transition-state theory on HSE06-D3(BJ)//r2SCAN+rVV10 gives the etch step (*Si)SiF3 + HF(g) + NH3(g) → *SiH + NH3(g) + SiF4(g) (HF breaking the last Si-Si back bond, with NH3 as the proton's relay; once the site has reacted with 2 HF) on Si(110), with one H on each top Si atom (1.25 nm² cell) (remark: r2SCAN+rVV10 missed its lab check on barriers) a log10 of the rate constant of crossing the barrier in s⁻¹ (from an intermediate, 25 °C) of 7.6, a log10 of the rate constant of crossing the barrier in s⁻¹ (from an intermediate, 250 °C) of 10.3 and a log10 of the rate constant of crossing the barrier in s⁻¹ (from an intermediate, 600 °C) of 11.7.
transition-state theory on HSE06-D3(BJ)//r2SCAN+rVV10 predicts that the reaction AsH2C(CH3)3(g) → AsHC(CH3)3* + H* (dissociative adsorption; AsHC(CH3)3 goes to the Si atom and H to the Ge atom) at the two atoms of one dimer (bare Si and bare Ge) on 2×1-reconstructed clean Si(001) (cell cross-section 2.36 nm² parallel to the surface) (remark: r2SCAN+rVV10 missed its lab check on barriers) has a base-10 logarithm of the rate constant (s⁻¹) at 400 °C, with the adsorbed state as the initial state of 7.0, a base-10 logarithm of the rate constant (s⁻¹) at 600 °C, with the adsorbed state as the initial state of 8.3, a base-10 logarithm of the rate constant (s⁻¹) at 800 °C, with the adsorbed state as the initial state of 9.1 and a base-10 logarithm of the rate constant (s⁻¹) at 1000 °C, with the adsorbed state as the initial state of 9.7.